Compound & Symmetry & System & Method & Result \\
\hline
tetragonal Cu2InBSe4 & I-4 & n-type carriers & HSE06+SOC & thermoelectric power (TEP) at 600 K with doping of 1e+18 per cubic centimetre -339 μV/K; thermoelectric power (TEP) at 600 K with doping of 1e+19 per cubic centimetre -160 μV/K; thermoelectric power (TEP) at 600 K with doping of 1e+20 per cubic centimetre -63 μV/K \\
Ca2RhZrO6 & P21/c & at 600 K & DFT (r2SCAN) & phononic part of the thermal conductivity for heat flow along the crystallographic a axis 3.1 W/m·K; lattice thermal conductivity along the b axis 3.1 W/m·K; κL along c 3.2 W/m·K \\
CdZn3Te4 & P-43m & - & r2SCAN and r2SCAN+rVV10 & maximum polar LO phonon wavenumber 198 cm⁻¹ \\
monoclinic InCr5Se8 & Cm & - & DFT (r2SCAN) & volume per atom 21.8 A^3/atom \\